Simulation summary

the reaction Ru(CH3)Cp(CO)2* → Ru(CH3)Cp(CO)* + CO* on Ru(0001) precovered with 6.3 CH3 per nm² (slab area 1.59 × 10⁻¹⁴ cm² per cell) was studied in harmonic transition-state theory on optB88-vdW//rev-vdW-DF2 (remark: the same calculation in rev-vdW-DF2 missed its lab check on clean surfaces' barriers; the layer rearranges into a higher form than its reference, and a lower one may exist; the search may have missed a lower arrangement of the layer; may be too fast, as any rise to the separated fragments isn't counted), where its log10 of the forward rate constant in s⁻¹ (200 °C) equals 10.1, its log10 of the forward rate constant in s⁻¹ (300 °C) equals 10.5 and its log10 of the forward rate constant in s⁻¹ (400 °C) equals 10.8.
Within harmonic transition-state theory on optB88-vdW//rev-vdW-DF2, cyclo[C(CH2)CCCHCH(O)]* + O* → cyclo[C(CH)CCCHCH(O)]* + OH* on Ir(100) (remark: the same calculation in rev-vdW-DF2 missed its lab check on barriers) is found to have a log10 of the forward rate constant in s⁻¹ (200 °C, per site at unit coverages) of 0.0, a log10 of the forward rate constant in s⁻¹ (300 °C, per site at unit coverages) of 2.2, a log10 of the forward rate constant in s⁻¹ (400 °C, per site at unit coverages) of 3.8 and a log10 of the backward rate constant in s⁻¹ (300 °C, per site at unit coverages) of 4.9.
the bond-breaking step H2O* → OH* + H* on fluorine-precovered molybdenum (321), 10.8 F nm⁻² (slab area 1.11 × 10⁻¹⁴ cm² per cell) was studied in harmonic transition-state theory on rev-vdW-DF2 (remark: this method missed its lab check on clean surfaces' barriers; the barrier may be too high, as the path starts above the reactants' lowest state; the layer rearranges into a higher form than its reference, and a lower one may exist), where its log10 of the forward rate constant in s⁻¹ (200 °C) equals 5.9, its log10 of the forward rate constant in s⁻¹ (300 °C) equals 6.9, its log10 of the forward rate constant in s⁻¹ (400 °C) equals 7.7, its log10 of the backward rate constant in s⁻¹ (300 °C, per site at unit coverages) equals 0.3 and its log10 of the reaction probability per collision from the gas (300 °C, if the layer doesn't block it) equals -4.9.
Within harmonic transition-state theory on RPBE//rev-vdW-DF2, the reaction HCOO* → HCO* + O* on Rh(100) is found to have a log10 of the forward rate constant in s⁻¹ (200 °C) of 0.3, a log10 of the forward rate constant in s⁻¹ (300 °C) of 2.4, a log10 of the forward rate constant in s⁻¹ (400 °C) of 3.8 and a log10 of the backward rate constant in s⁻¹ (300 °C, per site at unit coverages) of 5.6.